Calculated properties

Crystal  Space group  System  Method  Remark  Result  expt.
Ba2RuTaO6  Fm-3m  +1% uniaxial strain along [001]  PET-OMat-S (machine-learned potential)  -  strain energy 0.851 meV/atom; uniaxial stress (tension positive) 1.974 GPa  -
rutile GeO₂  -  -  PBEsol  doubtful  ρ_calc 6.136 g/cm³  density 6.239 g/cm³ (α, tetragonal, 293 K)
orthorhombic NbNaO₃  Amm2, #38  under uniaxial strain of -1% in the [010] direction  WC  doubtful  m_h* (harmonic average over directions) 1.594 m0  -
trigonal Mg₂Cd₂S₃Te  P3m1, #156  -  PBE  -  B_0 47 GPa  -
hexagonal ReWS₂Se₂  P-6m2, #187  -  PBE+D3(BJ)  -  V/N 18.8 Å3/atom  -
Ca5Ni2Cd  I4/mcm  -  PBE  -  formation enthalpy -0.20 eV per atom  -
trigonal Hg₄SeTe₃  P3m1, #156  in the unit cell of Cd₄SeTe₃  SevenNet-l3i5 (machine-learned potential)  without LO-TO splitting  highest optical phonon frequency at Γ 151 cm^-1  -
trigonal Zn₅MgO₆  P3m1, #156  under biaxial strain of +1.6% in the (10-10) plane, other dimensions fixed  vdW-DF  doubtful: the differences between the cells may be largely numerical noise or rounding  m_h* (harmonic average over directions) 0.698 m0  -
cubic TiSiO₄  F-43m, #216  -  PW91  -  V/N 21.0 Å3/atom  -
α-rhombohedral B  -  shear strain of +1.2% between the [1-100] and [0001] directions  WC  -  m_h* (harmonic average over directions) 0.281 m0  unstrained B (β-rhombohedral, R-3m): hole mass 1.8 m_e
monoclinic MoVH  Cm, #8  -  PET-OMat-S (machine-learned potential)  -  B_0 207 GPa  -
orthorhombic MnNb  Cmmm, #65  -  r²SCAN  -  electronic DOS in a window of about ±0.2 eV centered on the Fermi energy 1.066 states/eV per atom; average electron speed at the Fermi level 4.607 10⁵ m/s; spin polarization near the Fermi level -12.37 %; maximum atom-resolved spin moment 2.624 μB  -